Calculated properties

[DFT-PBEsol] AlB2P2As in P3m1: volume = 15 Å^3/atom
[DFT-r2SCAN] VWN2 in Pmma: volume = 9 Å^3/atom